When Zr₃W₂ (I4/mmm, #139) (-1.6% axial strain in the [001] direction) is calculated with GGA-PBEsol, the volume is 19 Å³/atom.

When La₂AgAs₂O (C2/m, #12) (+1.6% axial strain in the [001] direction) is calculated with MACE-MPA-0+D3(BJ) (machine-learned potential), the energy relative to the unstrained cell is 1.125 meV/atom and the uniaxial stress, positive in tension is 1.053 GPa.

When CsSbN₂ (Fd3̄m, #227) (at p = 1 GPa) is calculated with HSE, the volume is 22 Å³/atom.

When Zr₃ZnP (Cmcm, #63) (constrained to the Zr₃SiP lattice) is calculated with SOGGA11, the calculated band gap is 0.0 eV.

When TiCo₄Cu (F4̄3m, #216) is calculated with r²SCAN (remark: doubtful), the bulk modulus is 177 GPa.

We ran r²SCAN on SrCoPdO₆ (P3̄1m, #162) (+2% [0001] uniaxial strain, lateral dimensions fixed) and found that its largest spin moment on one atom is 1.136 μB and its uniaxial stress, positive in tension is 2.295 GPa.

When Gd₂AgZn (P4/mmm, #123) (biaxially strained by +2% in the (001) plane) is calculated with optB88-vdW+U+SOC, the calculated band gap is 0.0 eV.

When Zn5S2Se2Te (C2/m) is calculated with GGA-PBEsol, the formation energy is -0.4 eV/atom.

When Hf₃TaSn₂ (P3̄m1, #164) (constrained to the Ti₃TaSn₂ lattice) is calculated with r²SCAN, the mean distance to the nearest neighbour is 2.785 Å and the mean distance from the Hf site to its 14 nearest neighbours is 3.070 Å.

When LaYScAlO₆ (R3, #146) (-0.5% axial strain in the [112̄0] direction) is calculated with LDA (remark: doubtful), the hole mass (harmonic mean over directions) is 1.800 m_e.

We ran PET-OMat-S (machine-learned potential) on HgAsN (P3m1, #156) (remark: doubtful: it relaxed to a cell whose proportions differ from the given one's by over 8%) and found that its lowest optical phonon at the zone centre (negative if imaginary) is 12.13 cm⁻¹.

We ran SevenNet-0 (machine-learned potential) on CeLaCd₃Pb₃ (P4̄m2, #115) and found that its elastic constant C44 is 22.48 GPa, its Poisson's ratio (Hill average) is 0.358, its longitudinal speed of sound in a polycrystal is 2.852 km/s, its transverse speed of sound in a polycrystal is 1.342 km/s and its elastic Debye temperature is 147.9 K.

We ran HISS on BaNiS3 (P63/mmc) (remark: doubtful) and found that its calculated band gap is 1.0 eV.

When Ca₂CO₄ (Pnma, #62) is calculated with r²SCAN, the calculated band gap is 4.2 eV.

When GaAl2P3 (P3m1) (+0.8% uniaxial strain along [0001]) is calculated with MACE-MPA-0 (machine-learned potential), the lowest optical phonon at the zone centre (negative if imaginary) is 83.53 cm⁻¹.

When Ca₂Cu₃AlGe₄ (P4̄m2, #115) is calculated with PET-OMat-S (machine-learned potential), the lowest optical phonon at the zone centre (negative if imaginary) is 61.67 cm⁻¹.

We ran r²SCAN-L on BaWSe₃ (Pm3̄m, #221) and found that its density of states within about 0.2 eV of the Fermi level is 0.567 states/eV per atom.

When CuGaSi2O6 (R3) (at 20 GPa) is calculated with HSE, the calculated smallest direct gap is 3.536 eV.

We ran AM05 on Co₃Pd₂Ge₃ (P3m1, #156) (constrained to the Co₃Pd₂Ni₃ lattice) and found that its net magnetic moment is 0.2 μB/atom.

We ran GW (G₀W₀@r²SCAN) on SrBi₂O₆ (P3̄1m, #162) (+3% [112̄0] uniaxial strain, lateral dimensions fixed) and found that its calculated smallest direct gap is 2.808 eV and its median energy of the optical transitions is 8.591 eV.

When AuInS₂ (P4₂/m, #84) (biaxially strained by -0.5% in the (001) plane) is calculated with GGA-PBEsol (remark: doubtful: it relaxed to a cell whose proportions differ from the given one's by over 8%), the calculated smallest direct gap is 2.862 eV.

When RuPtAgAl (F4̄3m, #216) is calculated with WC (remark: doubtful: the smearing may have much effect on the result), the mean Fermi velocity is 2.184 10⁵ m/s and the largest spin moment on one atom is 0.000 μB.

When Ni₂Pd₈Ga (C2/m, #12) is calculated with GGA-PBEsol, the density of states within about 0.4 eV of the Fermi level is 1.249 states/eV per atom, the spin polarisation near the Fermi level is -33.60 % and the largest spin moment on one atom is 0.783 μB.

When Mo₆W₅Ru (Immm, #71) is calculated with PET-OMat-S (machine-learned potential) (remark: without LO-TO splitting), the highest zone-center phonon frequency is 243 cm-1.

When Y₂Co₄Si₃P (P4mm, #99) (+2% axial strain in the [110] direction) is calculated with r²SCAN, the net magnetic moment is 0.2 μB/atom.

We ran LDA on SiCl₃ (R3̄, #148) (at p = 1 GPa) and found that its calculated band gap is 4.5 eV.

When NbPtSe₂Te₂ (P3̄m1, #164) is calculated with rVV10, the volume is 25 Å³/atom.

When In₃PAsSb (Pm, #6) (biaxially strained by -1% in the (001) plane) is calculated with LDA, the energy relative to the unstrained cell is 2.144 meV/atom and the mean in-plane stress, positive in tension is -1.217 GPa.

We ran r²SCAN on In₂Al₆N₅As₃ (P3m1, #156) and found that its calculated band gap is 0.0 eV.

We ran GGA-PBEsol on Rh4AuMg3 (I41/amd) (at 7.5 GPa) and found that its density of states within about 0.4 eV of the Fermi level is 0.800 states/eV per atom.

We ran PET-OMat-S (machine-learned potential) on InGaB5Sb7 (R3m) and found that its volume is 22 Å³/atom.

We ran HSE on β1-Cu₃Al (-0.5% axial strain in the [111] direction) and found that its density of states within about 0.2 eV of the Fermi level is 0.211 states/eV per atom and its mean Fermi velocity is 14.91 10⁵ m/s.